Crystal, Space group, Functional, "E_mix (ref. AgInO2 and AgAlO2, both P63/mmc) [meV atom⁻¹]"
Ag6AlIn5O12, "P-31m, no. 162", GGA-PBEsol, 20.25